Computed values

| crystal | symmetry | case | functional | result |
|---|---|---|---|---|
| Ga$_2$Al$_2$N$_3$As | P3m1 | uniaxially strained by +2% along [11$\bar{2}$0], zero transverse strain | PBE+D4 | average DOS within approximately ±0.2 eV of the Fermi level 0.158 states/eV per atom; E$_{strain}$ 3.141 meV per atom; σ (uniaxial, tension positive) 4.075 GPa |
| GaSbTe$_3$ | R3m | at the lattice parameters of InSbTe$_3$ | PBE+D3(BJ) | average DOS within approximately ±0.2 eV of the Fermi level 0.317 states/eV per atom; direction-averaged Drude plasma frequency 2.055 eV; ħω_p,c 2.099 eV; orientation-averaged ρλ product 56.82 10⁻¹⁶ Ω m²; basal-plane resistivity scaling figure of merit (ρ$_{0λ}$) 56.80 10⁻¹⁶ Ω m²; c-axis resistivity–mean free path product 56.86 10⁻¹⁶ Ω m² |